DFT results

bare cubic TaN(100), distorted, tetrakis(dimethylamido)hafnium adsorbed on a full inhibitor layer of aniline (bound by aniline → C6H6N* + ½ H2; 3.9 per nm²), less one molecule per cell,, 1.54 nm² cell, gas at 10 Pa by transition-state theory on r2SCAN+rVV10 (remark: not checked against measurements; its electronic state is in doubt; the ideal slab's distortion is peculiar to this cell; with estimated vibrations) => base-10 logarithm of the equilibrium fractional coverage of the intact adsorbate at 250 °C, without reactions -4.6
amorphous SiO2 with 4.1 OH per nm², tris(tert-butoxy)(hydroxy)silane adsorbed on a full inhibitor layer of (dimethylamino)trimethylsilane (bound by SiMe3(NMe2) + H* → SiC3H9* + C2H7N; 2.8 per nm²), less one molecule per cell,, 1.45 nm² cell, gas at 10 Pa by transition-state theory on r2SCAN+rVV10 (remark: not checked against measurements; one patch of a glass that a learned potential made; the slab has a lower form; with estimated vibrations) => base-10 logarithm of the equilibrium fractional coverage of the intact adsorbate at 250 °C, without reactions -7.6
bare amorphous HfO2, reaction Ru(tmm)(CO)3 → Ru(tmm)(CO)2* + CO (Ru(tmm)(CO)3 = tricarbonyl(trimethylenemethane)ruthenium), 1.19 nm² cell by r2SCAN+rVV10 (remark: one patch of a glass that a learned potential made) => length of the Ru-O bond created by the reaction, measured in the product 2.13 angstrom
bare Ru(0001) slab, reaction C8H17S* + H2O → OctSH + OH* at a full inhibitor layer of 1-octanethiol (bound by OctSH → C8H17S* + ½ H2; 5.7 per nm²), slab cell with a surface area of 1.57 nm² by optB88-vdW//r2SCAN+rVV10 (remark: r2SCAN+rVV10 missed its lab check on layers' densities and losses) => ETS − EIS, with the adsorbed state as initial state (IS) 1.79 eV, TS energy relative to separated reactants 1.54 eV, ΔE_rxn (separated reactants → adsorbed products) 1.52 eV, ΔE, separated reactants → separated products 2.93 eV, reaction energy between isolated reactants and isolated products, surface annealed 2.61 eV, ΔE_des (gaseous product) 1.41 eV
amorphous MoO3 with 4.1 OH/nm² (model of the native oxide on Mo), reaction Mo(PhEt)2 → C16H19Mo* + H* (by C-H scission; Mo(PhEt)2 = bis(ethylbenzene)molybdenum), lateral cell area 1.46 nm², under 10 Pa of gas by transition-state theory on r2SCAN+rVV10 (remark: this method missed its lab check on sticking probabilities; a higher saddle may lie on the way; a lower path may exist; one patch of a glass that a learned potential made; with estimated vibrations) => log10(ν / s⁻¹) of the reaction out of the adsorbed state at 250 °C 12.6, common logarithm of the forward reaction rate coefficient (per second, from the adsorbed state) at 250 °C -11.1
clean TiN(100), reaction RuO4 → RuO3* + O* at a full inhibitor layer of acetic acid (bound by AcOH → C2H3O2* + ½ H2; 5.6 per nm²), less one molecule per cell,, slab cell with a surface area of 1.78 nm² by rev-vdW-DF2//r2SCAN+rVV10 (remark: not checked against measurements; its electronic state is in doubt) => ΔE_rxn (separated reactants → adsorbed products) -3.65 eV
pristine amorphous Al2O3, reaction Ru(dmbd)(CO)3 → Ru(dmbd)(CO)2* + CO (Ru(dmbd)(CO)3 = tricarbonyl(2,3-dimethylbutadiene)ruthenium), lateral cell area 1.11 nm², under 10 Pa of gas by transition-state theory on HSE06-D3(BJ)//r2SCAN+rVV10 (remark: r2SCAN+rVV10 missed its lab check on sticking probabilities; one patch of a glass that a learned potential made) => activation energy for reaction out of the adsorbed state from the Arrhenius equation at 250 °C 1.28 eV, common logarithm of the forward reaction rate coefficient (per second, from the adsorbed state) at 250 °C 1.2, lg(k_rev/s⁻¹), T = 250 °C 9.3, log10 of the reaction probability per impingement at T = 250 °C -7.2
bare W(110), reaction [C4H9S]* + AlCl3 → Cl* + [C4H9S]AlCl2* at a full inhibitor layer of butanethiol (bound by BuSH → C4H9S* + ½ H2; 6.1 per nm²), 1.48 nm² cell by r2SCAN+rVV10 (remark: not checked against measurements; other bonds change too) => ΔE_rxn (separated reactants → adsorbed products) -0.04 eV, ΔE, separated reactants → separated products 2.16 eV